Crystal & Symmetry & Case & Theory & Remark & Result & expt. \\
\hline
PbGe2C & P3m1 & at 1.5 GPa & rev-vdW-DF2 & - & unit-cell parameter a 3.232 Å; lattice constant c 8.493 Å; crystal density 7.877 g/cc; average distance from each atom to its closest neighbor 2.236 Å; shortest center-to-vertex distance in the C coordination polyhedron 1.953 Å; longest C–neighbour distance in the first coordination sphere 1.953 Å & - \\
Pb2Hg2S3Se & No. 156 & lattice parameters set to Pb2Cd2S3Se values & GGA-PBEsol & - & average distance from each atom to its closest neighbor 2.651 Å; average distance from the Hg site to its 4 nearest neighbors 2.588 Å & - \\
VReS4 & - & sheet, +4.5% uniaxial strain along a shortest lattice vector & revPBE & - & calculated band gap 0.80 eV & - \\
MoRh & No. 166 & ε_biax = +2% in the (0001) plane & GGA-PBE & - & calculated band gap 0.00 eV & unstrained MoRh (phase not stated): band gap = 0 eV (a metal, no gap) \\
TaNbSe5 & No. 31 & - & MS2 & - & conduction-band effective mass 0.78 m_0 & - \\
Cu2HgSnS4 & No. 82 & - & WC & - & atomic volume 21.2 Å³ per atom & - \\
GaTe & - & free-standing 2D crystal, under an in-plane biaxial strain of +1.5% & GGA-PBE & - & electron affinity 3.98 eV & - \\
SrCaRu2O6 & P4/mmm & at 12 GPa & r²SCAN & doubtful & magnetic moment 0.40 μB per atom & - \\
Na3GdBr6 & No. 146 & +0.75% [0001] uniaxial strain & GGA-PBE & - & mean transverse strain ε_trans -0.207 % & - \\
Ba2GaVO6 & No. 25 & - & WC & doubtful: it includes the strain energy of another functional's geometry & ΔHf -2.71 eV atom⁻¹ & - \\
Na2GeO3 & No. 36 & ε_biax = -1.5% in the (001) plane & GLLB-SC & doubtful & direction-averaged hole mass mh (harmonic mean) 4.174 m_0 & - \\
In2GaAs2Sb & No. 8 & ε_biax = +1.6% in the (100) plane & r²SCAN & - & longest As–neighbour distance in the first coordination sphere 2.679 Å; strain perpendicular to the (100) plane -0.922 % & - \\